Computed values

| crystal | space group | case | theory | DOS within ~0.4 eV of EF [states/eV per atom] |
|---|---|---|---|---|
| Pd4Ag | R-3m, No. 166 | neutral Ag vacancy defect (v_Ag), calculated in a cell of 35 atoms | MS0 | 1.376 |